Calculated properties

Compound  Symmetry  Case  Method  Remark  Result
NO on Se's site in free-standing monolayer InSe  -  -  dielectric-dependent range-separated hybrid r2SCAN  the defect holds the carrier little better than the perfect sheet does; such values missed their lab check  (2+/+) CTL above the VBM -0.27 eV; (2+/+) CTL below the CBM 3.45 eV; vacuum-referenced (+2/+1) charge transition level -7.22 eV
rhombohedral perovskite LaAlO3  -  substitutional strontium on the lanthanum site adjacent to substitutional hafnium on the aluminum site, in its lowest form at each charge  HSE06  rough, as the host's stress is far from linear; not checked against measurements  pressure coefficient of ε(+1/0) − E_V -6 meV/GPa; pressure coefficient of the depth of the (+1/0) charge transition level below the conduction band edge -3 meV/GPa
wurtzite AlN  P63mc  Mn on Al's site, charge +2, spin 1, about C3v symmetry, nucleus: N with 1 Mn at 1.81 Å and 3 Al at 1.97 to 1.98 Å, 1.81 Å from the atom with the most spin  HSE06  -  ¹⁴N HFC principal value A_ii (lowest in magnitude) -0.52 MHz; intermediate-magnitude principal value of the ¹⁴N hyperfine tensor -0.52 MHz; A(¹⁴N) principal value (largest in magnitude) -8.54 MHz; core spin-polarisation contribution to the ¹⁴N Fermi contact term 1.52 MHz
Au  Fm-3m  interstitial N at the coherent twin boundary on (111)  r2SCAN (VASP)  not checked against measurements  defect–fault interaction energy at the energetically preferred fault site, negative if attractive -0.073 eV
wurtzite ZnO  P63mc, #186  oxygen vacancy defect adjacent to substitutional nitrogen on the oxygen site, charge +1, Cs symmetry, local vibrational mode: the 2nd highest of 3 found about its light atoms  RPBE at r2SCAN's lattice  its lab check passed, but had no case like this; may lie within the host's longitudinal optical band  harmonic frequency ω 600 cm^-1
alpha-Al2O3  -  substitutional hafnium on the aluminum site adjacent to substitutional fluorine on the oxygen site, charge +1, spin 1/2, about C1 symmetry, nucleus: Al with 5 O at 1.77 to 2.03 Å, 2.8 Å from the atom with the most spin  r2SCAN on HSE06 geometries  the isotropic part lacks core polarization  ²⁷Al isotropic hyperfine coupling constant 172 MHz; ²⁷Al anisotropic hyperfine constant b (A∥ = a + 2b) 14.7 MHz
gaseous HfMe(NMe2)2  -  name: bis(dimethylamido)(methyl)hafnium  binary-encounter-Bethe (BEB) theory on G0W0 levels//ωB97X-D3(BJ)  not checked against measurements  electron-impact ionisation rate coefficient for Maxwellian electrons at kT = 2 eV 2.3e-15 m³/s; electron-impact ionisation rate coefficient for Maxwellian electrons at kT = 3 eV 1.1e-14 m³/s; electron-impact ionisation rate coefficient for Maxwellian electrons at kT = 5 eV 5.1e-14 m³/s; electron-impact ionisation rate coefficient for Maxwellian electrons at kT = 10 eV 2.1e-13 m³/s
hexagonal InN (P63mc) in which Se substitutes for 2.78% of the N (dopant concentration 8.9×10²⁰ cm⁻³)  -  periodic array of neutral dopants, at the undoped r2SCAN lattice, no spin-orbit coupling  HSE06 on r2SCAN geometries  this method missed its lab check  shift of the absorption onset to higher energy on filling the rigid bands of the undoped host with as many electrons 1.732 eV; optical effective mass of the undoped host in the rigid-band approximation at the same electron concentration 0.383 mₑ; unscreened free-carrier plasma energy from rigid filling of the undoped host's conduction bands to the same electron concentration 1.79 eV
hydroxylated monoclinic ZrO2(-111), with 4.5 bridging OH per nm²  -  surface O atom (bonded to 3 Zr, and to Si of the adsorbate; 1.0 Å below the adsorbate-free surface's top heavy atom) beside intact adsorbed SiH2Cl2, coverage 0.75 per nm²  PBEsol ΔSCF on r2SCAN+rVV10 geometries  its lab check passed, but had no case like this; at best metastable, as a reacted form is lower; a bond of the surface opens  O 1s core-level binding energy (CLBE, from the surface's pre-adsorption vacuum level, aligned to one measured peak) 535.24 eV; O 1s binding energy shift relative to the substrate peak 0.41 eV
α-cristobalite SiO2(101) with 4.9 single silanols per nm²  -  band of the rock of CH3 bonded to N (mixed with the antisymmetric deformation of CH3 bonded to N; the highest in wavenumber of 3 such; 2 modes per cell) at the reacting site after the step O-SiMe3* + ZrCp(NMe2)3 → O-Zr(C5H5)(NMe2)2* + SiMe3(NMe2) (earlier: SiMe3(NMe2) binds at O-H and loses NMe2 as HNMe2), 1.6 nm² cell  r2SCAN+rVV10  such values missed their lab check in r2SCAN+rVV10; the product may have lower forms  intensity-weighted centroid of the harmonic frequencies 1263 cm^-1
C-type Dy2O3  -  substitutional gold on the dysprosium site, on the 24d site with 6 O neighbours at a mean 2.28 Å  r2SCAN  -  gold Bader net charge at a total defect charge of +2 1.58 e; gold Bader net charge at a total defect charge of 0 1.12 e; gold Bader net charge at a total defect charge of -2 0.31 e; gold Bader net charge at a total defect charge of -4 -0.67 e
chlorinated monoclinic HfO2(-111), with 2.3 terminal Cl and 6.9 bridging Cl per nm²  -  recoil ejection of HfCl from the surface, kick along the outward normal to the group HfCl as a whole with ligands that it shared with its neighbours, which has 6 Hf-O, 1 Hf-Cl and 1 Cl-Hf bonds to the surface and whose Hf lies 2.88 Å below the highest atom, 1.31 nm² cell at 0 K  PBEsol on r2SCAN geometries  not checked against measurements  E_removal (neutral HfCl to infinite separation, unrelaxed) 20.32 eV